crystal & space group & method & remark & formation energy from the elements [eV per atom] \\
\hline
MgHg$_{2}$ZnS$_{4}$ & No. 156 & DFT-PBEsol & - & -0.6 \\
CoRuCu$_{16}$ & No. 12 & DFT-r2SCAN & doubtful: it includes the strain energy of another functional's geometry & 0.1 \\
ThTlTe$_{2}$Br & No. 11 & r2SCAN+SOC & - & -1.3 \\
Zr$_{4}$As$_{3}$N & No. 221 & DFT-r2SCAN & - & -1.1 \\
KAlTe$_{2}$ & No. 15 & DFT-r2SCAN & - & -0.9 \\
Pt4In & I4/m & mBEEF & doubtful: it includes the strain energy of another functional's geometry & -0.2 \\
Mg5HfAu6 & C2/m & DFT-HSE06 & doubtful: it includes the strain energy of another functional's geometry & -0.6 \\
Sc4Ru2ZnGa & R-3m & SOGGA & doubtful: it includes the strain energy of another functional's geometry & -0.5 \\
Al$_{6}$P$_{5}$Sb & No. 156 & PET-MAD-S 1.6 (machine-learned potential) & - & -0.6 \\
Rh$_{4}$CoNi$_{5}$ & No. 12 & DFT (LDA) & doubtful: it includes the strain energy of another functional's geometry & 0.1 \\
Sr$_{2}$Si$_{3}$ & No. 63 & DFT-HSE06 & doubtful: it includes the strain energy of another functional's geometry & -0.4 \\
La$_{2}$GeI$_{2}$ & No. 166 & rev-vdW-DF2 & - & -1.5 \\
VRu$_{3}$Si$_{2}$ & No. 123 & DFT-PBEsol & - & -0.6 \\
Hf$_{3}$Cu$_{2}$Al$_{7}$ & No. 166 & DFT-r2SCAN & - & -0.4 \\
LiAl$_{4}$InS$_{4}$Se$_{4}$ & No. 111 & MS2 & doubtful: it includes the strain energy of another functional's geometry & -1.0 \\
TiNb$_{2}$Co$_{4}$Ge$_{4}$ & No. 44 & DFT-r2SCAN & - & -0.4 \\